Calculated properties

initially bare amorphous HfO2, then modified (O replaced by 2 Cl: 7.5 per nm²), recoil ejection of HfCl3 from the surface, kick along the outward normal to the group HfCl3 as a whole, which has 3 Hf-Cl bonds to the surface and whose Hf lies 1.39 Å below the highest atom, 1.19 nm² cell at 0 K, one trajectory after a recoil of 4.456 eV, the departing fragment being the kicked atoms with any ligands that hung on them, less any that have broken away by r²SCAN molecular dynamics (remark: a learned potential made the glass) => surface-ward force on the departing fragment at 32.04 fs 1.27 eV/Å, surface-ward force on the departing fragment at 62.04 fs 1.12 eV/Å, surface-ward force on the departing fragment at 95.04 fs 0.98 eV/Å, surface-ward force on the departing fragment at 134.04 fs 0.93 eV/Å, surface-ward force on the departing fragment at 173.04 fs 0.72 eV/Å, surface-ward force on the departing fragment at 218.04 fs 0.70 eV/Å